RPBE//rev-vdW-DF2 run on reaction Ti(N(CH3)2)3Cp(g) + 2 SiH3CH3(g) → TiSi2(s) + 3 CH3NCH2(g) + 7/3 CH3CCH(g) + 16/3 H2(g) (remark: this method missed its lab check, putting depositions too far uphill) finished: electronic reaction energy = 7.51 eV, reaction free energy with each gas at 1 bar (200 °C) = 1.48 eV, reaction free energy with each gas at 1 bar (300 °C) = 0.42 eV, reaction free energy with each gas at 1 bar (400 °C) = -0.65 eV
r2SCAN+rVV10 run on a shorted capacitor of polar (Pca21) ZrO2 (001) between Co-ended CoSi2(001) electrodes, 8 cation planes thick, fluorite-type CoSi2 strained to fit the film, abrupt single-domain model, polarization counted from cubic fluorite (remark: this method missed its lab check; includes any change in the interface's bonding) finished: change in the electron barrier on polarization switching (pointing away from the electrode minus toward it) = -1.52 eV, effective screening length = -0.091 Å
HSE06 (partly with r2SCAN force constants) + T-matrix and Boltzmann transport run on zinc blende Ge₀.₅Si₀.₅, substitutional W on the Si site, ordered structure, charge state -1, 1 unpaired electron, free-carrier scattering neglected (remark: the same calculation in r2SCAN missed its lab check on dopants that give free carriers; leaves out scattering by the defect's spin or reorientation; from a small supercell, whose images affect the defect strongly; the real, disordered material conducts heat much less well; the force constants are rough) finished: lattice thermal conductivity at 300 K (1e17 defects/cm³) = 131 W/(m K), lattice thermal conductivity at 300 K (1e18 defects/cm³) = 119 W/(m K), lattice thermal conductivity at 300 K (1e19 defects/cm³) = 80.8 W/(m K), lattice thermal conductivity at 300 K (1e20 defects/cm³) = 35.1 W/(m K), lattice thermal conductivity at 300 K (1e21 defects/cm³) = 11.2 W/(m K)
HISS run on interstitial-type H defect near the interface of an orthorhombic HfO₂(100) layer on non-crystalline SiO₂, site in a-SiO₂ at 2.8 Å from interface no. 2, bound to 1 O in the +1 state and to 1 Hf plus 1 Si in the -1 state (remark: one site in one model; its depth differs with its charge; the same calculation in HSE06 missed its lab check) finished: transition level above valence band of orthorhombic HfO2 (+1/-1) = 5.02 eV